Simulation summary

| crystal | case | functional | remark | ¹⁷O quadrupolar coupling constant C_Q [MHz] |
|---|---|---|---|---|
| amorphous InGaZnO4 | O atom (bonded to 1 In and 2 Ga; 2.47 Å from the defect) at an O vacancy holding two H (charge 0; as two H on metals; the missing O was bonded to 2 Ga and 1 Zn; nearest metals Ga at 1.7 Å, Ga at 1.9 Å, Zn at 2.0 Å, Zn at 3.8 Å and In at 3.9 Å) | LAK on r²SCAN geometries | such values missed their lab check; a learned potential made the glass | 6.49 |